DFT results

Ca₂Pt₃CuAl₄ in P4̄m2 was studied in r2SCAN, where its field gradient Vzz (Ca) equals 1.37 ×10²¹ V/m², its field gradient's asymmetry (Ca) equals 0.25, its quadrupole coupling size (Ca) equals 1.35 MHz, its highest NQR line (Ca) equals 0.287 MHz, its field gradient Vzz (Cu) equals 3.69 ×10²¹ V/m² and its field gradient's asymmetry (Cu) equals 0.00.
Within r2SCAN+U, ZnScCrO₄ in Imma is found to have a field gradient Vzz (Zn) of -0.39 ×10²¹ V/m², a field gradient's asymmetry (Zn) of 0.32, a quadrupole coupling size (Zn) of 1.15 MHz, a highest NQR line (Zn) of 0.338 MHz, a field gradient Vzz (Sc) of -2.10 ×10²¹ V/m² and a field gradient's asymmetry (Sc) of 0.77.
Within r2SCAN, Ca2Pt6AsP in Pmmn is found to have a field gradient Vzz (Ca) of 0.52 ×10²¹ V/m², a field gradient's asymmetry (Ca) of 0.07, a quadrupole coupling size (Ca) of 0.514 MHz, a highest NQR line (Ca) of 0.110 MHz, a field gradient Vzz (As) of -3.81 ×10²¹ V/m² and a field gradient's asymmetry (As) of 0.68.
Within r2SCAN, YWB3 in P21/m is found to have a field gradient Vzz (Y) of 4.47 ×10²¹ V/m², a field gradient's asymmetry (Y) of 0.27, a field gradient Vzz (W) of -10.6 ×10²¹ V/m² and a field gradient's asymmetry (W) of 0.55.
K6OCl4 in R-3c was studied in r2SCAN+rVV10, where its field gradient Vzz (K) equals -3.20 ×10²¹ V/m², its field gradient's asymmetry (K) equals 0.45, its quadrupole coupling size (K) equals 4.67 MHz, its highest NQR line (K) equals 2.41 MHz, its field gradient Vzz (O) equals -0.40 ×10²¹ V/m² and its field gradient's asymmetry (O) equals 0.00.
Within r2SCAN+rVV10, CdC₂H₃PO₃·H₂O in Pmn2₁ is found to have a field gradient Vzz (Cd) of -5.81 ×10²¹ V/m², a field gradient's asymmetry (Cd) of 0.63, a field gradient Vzz (P) of -2.34 ×10²¹ V/m² and a field gradient's asymmetry (P) of 0.83.
RbAg₃Cd(CN)₆ in P312 was studied in r2SCAN, where its field gradient Vzz (Rb) equals 1.49 ×10²¹ V/m², its field gradient's asymmetry (Rb) equals 0.00, its quadrupole coupling size (Rb) equals 4.82 MHz, its highest NQR line (Rb) equals 2.41 MHz, its field gradient Vzz (Ag) equals -33.5 ×10²¹ V/m² and its field gradient's asymmetry (Ag) equals 0.04.
Within r2SCAN+rVV10, Cs₃Ac₃ThSe₈ in R3̄m is found to have a field gradient Vzz (Th) of 11.6 ×10²¹ V/m², a field gradient's asymmetry (Th) of 0.00, a quadrupole coupling size (Th) of 873 MHz and a highest NQR line (Th) of 262 MHz.
Within r2SCAN, Ti2ZnIn in P4/mmm is found to have a field gradient Vzz (Ti) of 0.74 ×10²¹ V/m², a field gradient's asymmetry (Ti) of 0.81, a quadrupole coupling size (Ti) of 4.42 MHz, a highest NQR line (Ti) of 0.879 MHz, a field gradient Vzz (Zn) of -6.08 ×10²¹ V/m² and a field gradient's asymmetry (Zn) of 0.00.
Within r2SCAN, Er5(BO3)2F9 in C2/c is found to have a field gradient Vzz (B) of 2.92 ×10²¹ V/m², a field gradient's asymmetry (B) of 0.05, a quadrupole coupling size (B) of 2.86 MHz and a highest NQR line (B) of 1.43 MHz.
Within r2SCAN, MgRh₄Zn₅ in C2/m is found to have a field gradient Vzz (Mg) of 0.79 ×10²¹ V/m², a field gradient's asymmetry (Mg) of 0.39, a quadrupole coupling size (Mg) of 3.80 MHz and a highest NQR line (Mg) of 1.11 MHz.
Within r2SCAN+rVV10, Sc₂TeS₂ in Immm is found to have a field gradient Vzz (Sc) of 0.75 ×10²¹ V/m², a field gradient's asymmetry (Sc) of 0.52, a quadrupole coupling size (Sc) of 3.99 MHz, a highest NQR line (Sc) of 0.832 MHz, a field gradient Vzz (Te) of -8.59 ×10²¹ V/m² and a field gradient's asymmetry (Te) of 0.30.
Zr₄Cu₃Ga in Pmm2 was studied in r2SCAN, where its field gradient Vzz (Ga) equals 7.62 ×10²¹ V/m², its field gradient's asymmetry (Ga) equals 0.05, its quadrupole coupling size (Ga) equals 31.5 MHz and its highest NQR line (Ga) equals 15.8 MHz.
Within r2SCAN, Zr₂FeAg in P4/mmm is found to have a field gradient Vzz (Zr) of 0.31 ×10²¹ V/m², a field gradient's asymmetry (Zr) of 0.00, a quadrupole coupling size (Zr) of 1.31 MHz, a highest NQR line (Zr) of 0.394 MHz, a field gradient Vzz (Fe) of 1.14 ×10²¹ V/m² and a field gradient's asymmetry (Fe) of 0.00.
Within r2SCAN, La₃MgCo in C2/m is found to have a field gradient Vzz (Mg) of -0.19 ×10²¹ V/m², a field gradient's asymmetry (Mg) of 0.79, a quadrupole coupling size (Mg) of 0.913 MHz, a highest NQR line (Mg) of 0.250 MHz, a field gradient Vzz (Co) of -3.62 ×10²¹ V/m² and a field gradient's asymmetry (Co) of 0.83.
BaPd6In4 in P-6m2 was studied in r2SCAN, where its field gradient Vzz (Ba) equals -2.82 ×10²¹ V/m², its field gradient's asymmetry (Ba) equals 0.00, its quadrupole coupling size (Ba) equals 16.1 MHz and its highest NQR line (Ba) equals 8.04 MHz.
Ge₃Te₂Se in P3m1 was studied in r2SCAN+rVV10, where its field gradient Vzz (Se) equals -8.71 ×10²¹ V/m² and its field gradient's asymmetry (Se) equals 0.00.
YSc2Au4In in R-3m was studied in r2SCAN, where its field gradient Vzz (Y) equals -5.65 ×10²¹ V/m², its field gradient's asymmetry (Y) equals 0.00, its field gradient Vzz (Sc) equals 3.56 ×10²¹ V/m², its field gradient's asymmetry (Sc) equals 0.00, its quadrupole coupling size (Sc) equals 18.9 MHz and its highest NQR line (Sc) equals 4.05 MHz.
Within r2SCAN, K₃Ca₂SbO₆ in C2/m is found to have a field gradient Vzz (Ca) of 3.92 ×10²¹ V/m², a field gradient's asymmetry (Ca) of 0.02, a quadrupole coupling size (Ca) of 3.86 MHz, a highest NQR line (Ca) of 0.828 MHz, a field gradient Vzz (Sb) of 1.93 ×10²¹ V/m² and a field gradient's asymmetry (Sb) of 0.10.
C₂₆H₁₆F₈P₂ in P1̄ was studied in r2SCAN+rVV10, where its field gradient Vzz (P) equals -14.0 ×10²¹ V/m² and its field gradient's asymmetry (P) equals 0.19.
BaVWO₆ in C2 was studied in r2SCAN+U, where its field gradient Vzz (Ba) equals -6.99 ×10²¹ V/m², its field gradient's asymmetry (Ba) equals 0.38, its quadrupole coupling size (Ba) equals 39.9 MHz, its highest NQR line (Ba) equals 20.4 MHz, its field gradient Vzz (V) equals 6.34 ×10²¹ V/m² and its field gradient's asymmetry (V) equals 0.10.
Within r2SCAN+rVV10, C₆H₁₄CuO₈ in P2₁/c is found to have a field gradient Vzz (Cu) of -19.5 ×10²¹ V/m², a field gradient's asymmetry (Cu) of 0.26, a quadrupole coupling size (Cu) of 104 MHz and a highest NQR line (Cu) of 52.6 MHz.
Within r2SCAN, ScZrNi2Sn2 in R3m is found to have a field gradient Vzz (Sc) of -0.31 ×10²¹ V/m², a field gradient's asymmetry (Sc) of 0.00, a quadrupole coupling size (Sc) of 1.64 MHz, a highest NQR line (Sc) of 0.351 MHz, a field gradient Vzz (Zr) of 0.33 ×10²¹ V/m² and a field gradient's asymmetry (Zr) of 0.00.
SrLa₁₁ in P6/mmm was studied in r2SCAN, where its field gradient Vzz (Sr) equals 2.31 ×10²¹ V/m², its field gradient's asymmetry (Sr) equals 0.00, its quadrupole coupling size (Sr) equals 17.0 MHz and its highest NQR line (Sr) equals 2.83 MHz.